Calculated properties

* aluminum replacing a dangling-bond silicon atom back-bonded to three carbon atoms close to the interface of SiO2 with the polar surfaces of 4H-SiC, 0.8 Å into the 4H-SiC from interface 1, the Si face, (0001), of 4H-SiC against SiO2: HSE06 hybrid DFT (remark: one site in one model) net spin moment (charge state -1) 1 μB, length of the Al atom's shortest bond, to C (charge state -1) 1.991 Å, intrinsic atomic orbital (IAO) charge of the Al atom (charge state -1) 0.45 e, largest Hirshfeld spin of one atom, on Al (charge state -1) 0.47 μB
* H-decorated V_O near the interface between the (001) face of monoclinic HfO2 and amorphous SiO2, 5.9 Å into the monoclinic HfO2 from interface 1: HSE06 hybrid DFT (remark: one site in one model; the passivant doesn't stay bonded at the defect; its depth differs with its charge) net spin moment (charge state +3) 0.00 μB, length of the H atom's shortest bond, to O (charge state +3) 0.969 Å, intrinsic atomic orbital (IAO) charge of the H atom (charge state +3) 0.38 e
* an In vacancy near the interface of pseudomorphic In0.5Ga0.5As on InP(001), 6.7 Å into the InP from interface 1, at a site bonded to 4 P: HSE06 hybrid DFT (remark: one site in one model; the defect moves or rebonds away from this site) net spin moment (charge state 0) 1 μB, shortest distance across the vacancy, P-P (charge state 0) 2.25 Å, largest Hirshfeld spin of one atom, on In (charge state 0) 0.23 μB
* interstitial O atom in the vicinity of the a-ZrO2/a-Al2O3 interface, 2.7 Å into the amorphous ZrO2 from interface 1, bonded to 1 Al + 1 O at charge +2, bonded to 3 Al at charge -2: HSE06 hybrid DFT (remark: one site in one model; its depth differs with its charge) net spin moment (charge state -2) 0.00 μB, length of the O atom's shortest bond, to Al (charge state -2) 1.751 Å, intrinsic atomic orbital (IAO) charge of the O atom (charge state -2) -0.93 e
* V_Si near the Al2O3/4H-SiC(0001) interface, 5.9 Å into the 4H-SiC from interface 1, the Si face, (0001), of 4H-SiC against Al2O3, at a site bonded to 4 C: HSE06 hybrid DFT (remark: one site in one model) net spin moment (charge state -2) 2 μB, shortest distance across the vacancy, C-C (charge state -2) 3.31 Å, largest Hirshfeld spin of one atom, on C (charge state -2) 0.54 μB
* interstitial H near the interface of HfSiO4 on Si(001), 0.2 Å into the amorphous HfSiO4 from interface 1, the upper (001) face of Si against HfSiO4, bonded to 1 Hf + 1 Si at charge +1, bonded to 1 Si at charge -1: HSE06 hybrid DFT (remark: one site in one model; its rebonding leaves an atom further out short of a bond) net spin moment (charge state 0) 1 μB, length of the H atom's shortest bond, to Si (charge state 0) 1.484 Å, intrinsic atomic orbital (IAO) charge of the H atom (charge state 0) -0.07 e, largest Hirshfeld spin of one atom, on Si (charge state 0) 0.50 μB
* O interstitial near where SiO2 meets the (1-100) face of GaN, 0.6 Å into the amorphous SiO2 from interface 1, bonded to 2 Si at charge 0: HSE06 hybrid DFT (remark: one site in one model; the defect moves or rebonds away from this site) net spin moment (charge state 0) 0.00 μB, length of the O atom's shortest bond, to Si (charge state 0) 1.596 Å, intrinsic atomic orbital (IAO) charge of the O atom (charge state 0) -0.90 e
* interstitial hydrogen close to the interface of a-HfO2 on 1L MoS2, 0.4 Å into the monolayer MoS2 from interface 2, bonded to 1 O at charge +1, bonded to 1 Hf at charge -1: HSE06+D3(BJ) (remark: one site in one model) net spin moment (charge state -1) 0.00 μB, length of the H atom's shortest bond, to Hf (charge state -1) 1.926 Å, intrinsic atomic orbital (IAO) charge of the H atom (charge state -1) -0.36 e
* near-interface Zn_Hf in an a-HfO2/a-InGa3Zn2O8 stack, 5.6 Å into the amorphous HfO2 from interface 2, at a site bonded to 7 O: HSE06 hybrid DFT (remark: one site in one model) net spin moment (charge state +2) 0.00 μB, length of the Zn atom's shortest bond, to O (charge state +2) 1.908 Å, intrinsic atomic orbital (IAO) charge of the Zn atom (charge state +2) 1.53 e
* oxygen vacancy near the a-ZrO2/a-SiO2 interface, 2.0 Å into the amorphous ZrO2 from interface 2, at a site bonded to 3 Zr: HSE06 hybrid DFT (remark: one site in one model) net spin moment (charge state +2) 0.00 μB, shortest distance across the vacancy, Zr-Zr (charge state +2) 3.75 Å
* one F guest atom on free-standing monolayer 1H-WSe2 with a top-and-bottom pair of V_Se (closest possible), where it lands: HSE06-D3(BJ) on r2SCAN+rVV10 geometries net spin moment 1 μB, calculated gap between the filled and empty levels at Γ (in a periodic sheet of 79 atoms) 0.96 eV
* O dangling bond (backed by three Hf) with F in place of the O near the interface of amorphous HfO2 on monolayer WS2, 1.5 Å into the amorphous HfO2 from interface 2: HSE06+D3(BJ) (remark: one site in one model) net spin moment (charge state 0) 0.00 μB, length of the F atom's shortest bond, to Hf (charge state 0) 2.110 Å, intrinsic atomic orbital (IAO) charge of the F atom (charge state 0) -0.52 e
* a regular Si-Si bond with added 2 F near the interface of SiO2 on Si0.75Ge0.25(001) strained to Si, 1.5 Å into the Si0.75Ge0.25 from interface 1: HSE06 hybrid DFT (remark: one site in one model; its depth differs with its charge) net spin moment (charge state 0) 0.00 μB
* H-decorated S_Si near the (001) Si–Si4O5N2 interface, 2.9 Å into the Si from interface 1: HSE06 hybrid DFT (remark: one site in one model) net spin moment (charge state -1) 0.00 μB
* interstitial O near the interface of Al2O3 on cation-terminated In0.5Ga0.5As(001), 9.0 Å into the In0.5Ga0.5As from interface 2, the lower cation-terminated (001) face of In0.5Ga0.5As against Al2O3, bonded to 1 As + 1 Ga at charge 0, bonded to 2 Ga + 2 In at charge -2: HSE06 hybrid DFT (remark: one site in one model) net spin moment (charge state 0) 0.00 μB, length of the O atom's shortest bond, to As (charge state 0) 1.756 Å, intrinsic atomic orbital (IAO) charge of the O atom (charge state 0) -0.82 e
* W vacancy near the interface of h-BN on monolayer WSe2, 3.2 Å into the monolayer WSe2 from interface 2, at a site bonded to 6 Se: HSE06+D3(BJ) (remark: one site in one model) net spin moment (charge state +1) 3 μB, shortest distance across the vacancy, Se-Se (charge state +1) 3.11 Å, largest Hirshfeld spin of one atom, on Se (charge state +1) 0.35 μB